formula	symmetry	case	method	remark	defect formation enthalpy ΔHf [eV]
In2IrO6	Pnnm, no. 58	neutral indium-site vacancy (VIn), 36-atom cell, from the pure elements	DFT (PBEsol)	-	5.73
Ni3Mn	I4/mmm, no. 139	neutral manganese antisite on the nickel site (MnNi) (site 2 of 2), 32-atom cell, Mn-rich	MS1	not the ground state; doubtful: it includes the strain energy of another functional's geometry	-0.12
SnPb7S6Se2	P-1, no. 2	neutral oxygen interstitial (O_i), 32-atom cell, from the pure elements	WC	doubtful: it includes the strain energy of another functional's geometry	-0.20
Pd4La2GeAs3	P-4m2, no. 115	neutral arsenic self-interstitial (As_i), 30-atom cell, from the pure elements	hybrid DFT (HSE06)	doubtful: it includes the strain energy of another functional's geometry	2.25
LiPd2	Fd-3m	neutral Li vacancy, 24-atom cell, Li-rich	PET-OMAD-S (machine-learned potential)	-	2.48
Ni2Ta3	I4/mmm, no. 139	neutral tantalum antisite on the nickel site (TaNi), 25-atom cell, Ta-rich	DFT (PBEsol)	-	1.03
ordered Hf0.75Zr0.25Sb0.5As0.5	P3m1, no. 156	neutral arsenic-site vacancy (VAs) (next to 3 Hf and 3 Zr), 32-atom cell, from the pure elements	hybrid DFT (HSE06)	doubtful: it includes the strain energy of another functional's geometry	4.74
Hf4Ta2Al3C3	C2/c	neutral Al vacancy (site 1 of 2), 24-atom cell, from the pure elements	DFT (r2SCAN)	-	3.17
Co2NiAl3	P3m1	neutral Ni vacancy, 54-atom cell, from the pure elements	MACE-MPA-0 (machine-learned potential)	-	1.40
Ga2Ru3Mg3B	P-62m, no. 189	neutral magnesium antisite on the ruthenium site (MgRu), 27-atom cell, from the pure elements	rMS-RPBEl	doubtful: it includes the strain energy of another functional's geometry	0.79
Cu2MgCaP2	P-3m1, no. 164	neutral calcium self-interstitial (Ca_i), 24-atom cell, from the pure elements	PET-MAD-S 1.6 (machine-learned potential)	-	1.72
Ca2Pt7CuP3	I-4m2	neutral P vacancy (5-fold site), 26-atom cell, from the pure elements	r2SCAN+SOC	doubtful: it includes the strain energy of another functional's geometry	3.38
La3Pt2	R-3	neutral Pt-on-La antisite (14-fold site), 30-atom cell, La-rich	DFT (PBEsol)	-	1.40
Mg2RhAl4Ge2	C2/m	neutral Ge vacancy, 36-atom cell, from the pure elements	SCAN	doubtful: it includes the strain energy of another functional's geometry	1.72
TiLaGe3	P63/mmc, no. 194	neutral germanium-site vacancy (VGe), 30-atom cell, from the pure elements	DFT (r2SCAN)	-	1.98
SnZrTe4	Imma, no. 74	neutral tin antisite on the tellurium site (SnTe) (next to 1 Sn and 2 Zr), 24-atom cell, from the pure elements	r2SCAN+SOC	doubtful: it includes the strain energy of another functional's geometry	1.03
Mn2Ca2O2SSe	P1, no. 1	neutral selenium-site vacancy (VSe), 32-atom cell, from the pure elements	DFT (r2SCAN)	-	3.99
NbSi	P213	neutral Si vacancy, 32-atom cell, Si-rich	hybrid DFT (HSE06)	doubtful: it includes the strain energy of another functional's geometry	3.41
NiTiSi4	C2/m, no. 12	neutral nickel antisite on the silicon site (NiSi) (next to 3 Si and 4 Ti), 36-atom cell, from the pure elements	DFT (PBEsol)	-	0.65
BaScAsO5	C2/c	neutral Ba interstitial, 32-atom cell, from the pure elements	DFT (r2SCAN)	-	0.69
Hf2TiS4Se2	-	neutral Se-on-S antisite (next to 2 Hf and 1 Ti) in a sheet, 27-atom cell, from the pure elements	PET-OMat-S (machine-learned potential)	-	0.35
ZnPd14Sc	P4/mmm, no. 123	neutral palladium-site vacancy (VPd) (site 2 of 5), 32-atom cell, from the pure elements	hybrid DFT (HSE06)	doubtful: it includes the strain energy of another functional's geometry	1.13
Ta2CN	Cmc21, no. 36	neutral carbon antisite on the nitrogen site (CN), 32-atom cell, from the pure elements	DFT (PBEsol)	-	2.28
Cu3Zr5	P4/mmm, no. 123	neutral copper-site vacancy (VCu) (12-fold site), 32-atom cell, Cu-rich	DFT (r2SCAN)	doubtful: the cells may differ in a second way, such as a distortion that only some of them made, so their differences needn't come from the stated change	1.10
ordered Sn0.25Ge0.75Se0.875Te0.125	Pm, no. 6	neutral germanium-site vacancy (VGe) (site 5 of 6), 32-atom cell, from the pure elements	hybrid DFT (HSE06)	doubtful: it includes the strain energy of another functional's geometry	2.00
InGa3Te3S	P3m1	neutral In-on-S antisite, 32-atom cell, from the pure elements	DFT (LDA)	doubtful: it includes the strain energy of another functional's geometry	2.72
Al3CoRh2	P4/mmm, no. 123	neutral cobalt-site vacancy (VCo), 24-atom cell, from the pure elements	PET-OMat-S (machine-learned potential)	-	1.33
AlNb3C2N2	P3m1, no. 156	neutral carbon-site vacancy (VC) (site 1 of 2), 32-atom cell, from the pure elements	hybrid DFT (HSE06)	doubtful: it includes the strain energy of another functional's geometry	0.51
Mg3Ca4	R-3, no. 148	neutral calcium self-interstitial (Ca_i), 28-atom cell, Ca-rich	DFT (PBEsol)	-	1.37
Lu2Si2O7	P21/c, no. 14	neutral helium interstitial (He_i), 44-atom cell, from the pure elements	r2SCAN+D3(BJ)-ATM	doubtful: it includes the strain energy of another functional's geometry	0.73
GaCuSrN	P4/nmm, no. 129	neutral nitrogen antisite on the gallium site (NGa), 32-atom cell, from the pure elements	PET-OMat-S (machine-learned potential)	-	1.64
Ga2Ti6N	P4/mmm, no. 123	neutral nitrogen-site vacancy (VN), 36-atom cell, from the pure elements	PET-OMat-S (machine-learned potential)	-	3.84